diamond cubic Si, interstitial Zn atom (Zn(i)), charge 0 by r2SCAN (remark: such values missed their lab check; one k-point can split like atoms by about 0.3 eV; the frozen core may make Si's shifts 10 to 20% too large) → Si 2p core-electron binding energy shift ΔCEBE referenced to defect-free bulk (initial-state model, mean of 4 atoms at a distance of 2.5 Å from the defect centre) 0.32 eV, Si 2p core-electron binding energy shift ΔCEBE referenced to defect-free bulk (initial-state model, mean of 3 atoms at a distance of 2.7 Å from the defect centre) 0.25 eV, Si 2p core-electron binding energy shift ΔCEBE referenced to defect-free bulk (initial-state model, mean of 3 atoms at a distance of 2.8 Å from the defect centre) 0.24 eV, Si 2p core-electron binding energy shift ΔCEBE referenced to defect-free bulk (initial-state model, mean of 5 atoms at a distance of 4.5 Å from the defect centre) 0.05 eV
4H-SiC, P–B defect pair (P(Si)–B(Si)), 4H polytype, charge 0, on the Si site with 4 C at 1.89 to 1.90 Å and the Si site with 4 C at 1.88 to 1.89 Å by r2SCAN (remark: such values missed their lab check) → ΔE_B(Si 2p) w.r.t. perfect bulk (initial-state approx., 1 atom, 3.4 Å from defect center) -0.17 eV, ΔE_B(Si 2p) w.r.t. perfect bulk (initial-state approx., 1 atom, 3.8 Å from defect center) -0.18 eV, Si 2p core-electron binding energy shift ΔCEBE referenced to defect-free bulk (initial-state model, mean of 2 atoms at a distance of 4.4 Å from the defect centre) -0.18 eV, ΔE_B(Si 2p) w.r.t. perfect bulk (initial-state approx., 1 atom, 4.6 Å from defect center) 0.20 eV
alpha-quartz SiO2, H–vacancy defect pair (H(i)–V(O)), charge -1 by r2SCAN (remark: such values missed their lab check; the frozen core may make Si's shifts 10 to 20% too large) → ΔE_B(Si 2p) w.r.t. perfect bulk (initial-state approx., 1 atom, 1.1 Å from defect center) -2.01 eV, ΔE_B(Si 2p) w.r.t. perfect bulk (initial-state approx., 1 atom, 2.1 Å from defect center) -1.71 eV, ΔE_B(Si 2p) w.r.t. perfect bulk (initial-state approx., 1 atom, 3.1 Å from defect center) -1.10 eV, ΔE_B(Si 2p) w.r.t. perfect bulk (initial-state approx., 1 atom, 3.2 Å from defect center) -0.74 eV, ΔE_B(Si 2p) w.r.t. perfect bulk (initial-state approx., 1 atom, 3.5 Å from defect center) -0.61 eV, ΔE_B(Si 2p) w.r.t. perfect bulk (initial-state approx., 1 atom, 4.1 Å from defect center) -1.15 eV